| Formula | System | Theory | Remark | Result |
|---|---|---|---|---|
| protonolysis reaction PtF₆(g) + CH₃OH(g) → Pt(CH₃O)F₅(g) + HF(g) | - | PW6B95-D3(BJ)//ωB97X-D3(BJ) | the same calculation in ωB97M-V missed its lab check on transition metals' reaction enthalpies; a species has a lower, rearranged form; strong spin-orbit coupling is left out | ΔH of reaction at 298 K -152.0 kJ mol⁻¹ |
| amorphous Ga-Zn oxide (Ga:Zn = 5:1) | 13 O atoms (those within 4 Å of the defect) at interstitial H (charge -1; as H on metal; nearest metals Ga at 1.7 Å, Zn at 1.7 Å, Ga at 3.0 Å, Ga at 3.1 Å and Ga at 3.2 Å) | r2SCAN meta-GGA | not checked against measurements; a learned potential made the glass; usually not the lowest form at this charge; includes a lasting rearrangement of the glass; without the cell's charged background, about 0.2 eV higher per unit of positive charge | average O 1s XPS binding-energy shift (initial-state approximation, referenced to the same atoms without the defect) -0.15 eV |
| gaseous Ga(hfac) | name: (hexafluoroacetylacetonato)gallium | binary-encounter-Bethe (BEB) theory on G0W0 levels//ωB97X-D3(BJ) | not checked against measurements | kiz (Maxwellian, Te = 2 eV) 2.8e-16 m³/s; kiz (Maxwellian, Te = 3 eV) 2.4e-15 m³/s; kiz (Maxwellian, Te = 5 eV) 1.7e-14 m³/s; kiz (Maxwellian, Te = 10 eV) 1.1e-13 m³/s |
| oxidative addition RuCl₂(CO)₂(g) + CH₃OH(g) → RuH(CH₃O)Cl₂(CO)₂(g) | - | transition-state theory with Eckart tunneling on CCSD(T)//ωB97X-D3(BJ) | the same calculation in ωB97M-V missed its lab check on rates; may be far slower at low pressure; the pair may be trapped as a complex; its basis overbinds saddles with such heavy atoms, so the barrier is probably too low | log10 of the high-pressure-limit rate constant (cm³ molecule⁻¹ s⁻¹) at 100 °C -30.1; log10 of the high-pressure-limit rate constant (cm³ molecule⁻¹ s⁻¹) at 200 °C -26.8; log10 of the high-pressure-limit rate constant (cm³ molecule⁻¹ s⁻¹) at 300 °C -24.5; log10 of the high-pressure-limit rate constant (cm³ molecule⁻¹ s⁻¹) at 400 °C -22.9 |